{"compound": "Pd2SnO6", "space_group": "C2/m", "method": "r2SCAN+rVV10", "monolayer E_vac − E_VBM [eV]": 8.06, "1L electron affinity [eV]": 6.18, "vertical distance between the top and bottom atoms of a layer [Å]": 2.01, "layer strain upon isolation from the bulk [%]": -0.6, "interlayer distance in the bulk crystal [Å]": 4.23, "min. interlayer contact length [Å]": 2.85}
{"compound": "Pb2MgI6", "space_group": "C2/m, No. 12", "method": "r2SCAN+rVV10", "monolayer E_vac − E_VBM [eV]": 6.37, "1L electron affinity [eV]": 3.32, "vertical distance between the top and bottom atoms of a layer [Å]": 3.92, "layer strain upon isolation from the bulk [%]": 0.0, "interlayer distance in the bulk crystal [Å]": 7.06, "min. interlayer contact length [Å]": 4.15}
{"compound": "CdSn2Cl6", "space_group": "C2/m, No. 12", "method": "r2SCAN+rVV10", "monolayer E_vac − E_VBM [eV]": 7.07, "1L electron affinity [eV]": 3.61, "vertical distance between the top and bottom atoms of a layer [Å]": 3.15, "interlayer distance in the bulk crystal [Å]": 5.09, "min. interlayer contact length [Å]": 3.39}
{"compound": "AuBO3", "space_group": "P21/c", "method": "r2SCAN+rVV10", "monolayer E_vac − E_VBM [eV]": 7.54, "1L electron affinity [eV]": 5.95, "vertical distance between the top and bottom atoms of a layer [Å]": 1.65, "interlayer distance in the bulk crystal [Å]": 3.60, "min. interlayer contact length [Å]": 2.85}
{"compound": "TeSe2", "space_group": "R-3m, No. 166", "method": "r2SCAN+rVV10", "monolayer E_vac − E_VBM [eV]": 5.73, "1L electron affinity [eV]": 5.06, "vertical distance between the top and bottom atoms of a layer [Å]": 3.32, "layer strain upon isolation from the bulk [%]": -0.2, "interlayer distance in the bulk crystal [Å]": 6.26, "min. interlayer contact length [Å]": 3.71}
{"compound": "AuSbTe", "space_group": "P21/c, No. 14", "method": "r2SCAN+rVV10", "monolayer E_vac − E_VBM [eV]": 4.66, "1L electron affinity [eV]": 3.80, "vertical distance between the top and bottom atoms of a layer [Å]": 2.46, "interlayer distance in the bulk crystal [Å]": 4.26, "min. interlayer contact length [Å]": 3.40}
{"compound": "Ge2IBr3", "space_group": "C2/m, No. 12", "method": "r2SCAN+rVV10", "monolayer E_vac − E_VBM [eV]": 6.39, "1L electron affinity [eV]": 3.90, "vertical distance between the top and bottom atoms of a layer [Å]": 3.99, "interlayer distance in the bulk crystal [Å]": 6.53, "min. interlayer contact length [Å]": 3.97}
{"compound": "Hf2TiSe6", "space_group": "C2/m, No. 12", "method": "r2SCAN+rVV10", "monolayer E_vac − E_VBM [eV]": 5.69, "1L electron affinity [eV]": 5.35, "vertical distance between the top and bottom atoms of a layer [Å]": 3.16, "layer strain upon isolation from the bulk [%]": 0.0, "interlayer distance in the bulk crystal [Å]": 6.33, "min. interlayer contact length [Å]": 3.83}
{"compound": "Tl2PbS2", "space_group": "P-3m1, No. 164", "method": "r2SCAN+rVV10", "monolayer E_vac − E_VBM [eV]": 4.28, "1L electron affinity [eV]": 3.15, "vertical distance between the top and bottom atoms of a layer [Å]": 6.89, "layer strain upon isolation from the bulk [%]": -0.8, "interlayer distance in the bulk crystal [Å]": 9.60, "min. interlayer contact length [Å]": 3.68}
{"compound": "TiTeSe4", "space_group": "C2/m, No. 12", "method": "r2SCAN+rVV10", "monolayer E_vac − E_VBM [eV]": 5.43, "1L electron affinity [eV]": 5.04, "vertical distance between the top and bottom atoms of a layer [Å]": 3.14, "interlayer distance in the bulk crystal [Å]": 6.06, "min. interlayer contact length [Å]": 3.57}
{"compound": "Gd2SnI2", "space_group": "P-3m1, No. 164", "method": "r2SCAN+rVV10", "monolayer E_vac − E_VBM [eV]": 4.37, "1L electron affinity [eV]": 4.15, "vertical distance between the top and bottom atoms of a layer [Å]": 7.32, "layer strain upon isolation from the bulk [%]": 0.0, "interlayer distance in the bulk crystal [Å]": 10.73, "min. interlayer contact length [Å]": 4.27}
{"compound": "RaPb2I6", "space_group": "C2/m, No. 12", "method": "r2SCAN+rVV10", "monolayer E_vac − E_VBM [eV]": 6.76, "1L electron affinity [eV]": 3.57, "vertical distance between the top and bottom atoms of a layer [Å]": 3.90, "interlayer distance in the bulk crystal [Å]": 6.92, "min. interlayer contact length [Å]": 4.01}